Computed values

When a surface Zn atom (bonded to 3 O, and to Cl of the adsorbate; 1.3 Å below the adsorbate-free surface's top heavy atom) beside the adsorbed product of the step O-SnCl3* + H2O → O-SnCl2(OH)* + HCl (earlier: SnCl4 binds at O-H and loses Cl as HCl) on hydroxyl-terminated wurtzite ZnO(0001) with bridging OH at a surface density of 5.6 nm⁻² (coverage 0.92 per nm²) is calculated with HSE06 ΔSCF on r²SCAN+rVV10 geometries (remark: its lab check passed, but had no case like this; the slab has an unscreened polarization field; the slab's own field lowers the top's lines by roughly 0.2 eV against the substrate's; the product may have lower forms), the ΔBE(Zn 2p3/2) vs. the substrate peak is 0.19 eV.